β-silicon nitride, Cr replacing Si, charge 0, spin 1, about Cs symmetry, nucleus: N with 2 Si at 1.73 Å and 1 Cr at 1.79 Å, 1.79 Å from the atom with the most spin by HSE => principal ¹⁴N hyperfine value (smallest in size) -4.47 MHz, principal ¹⁴N hyperfine value (middle in size) -6.22 MHz, principal ¹⁴N hyperfine value (largest in size) -6.45 MHz, core-polarization part of the isotropic ¹⁴N hyperfine coupling 1.23 MHz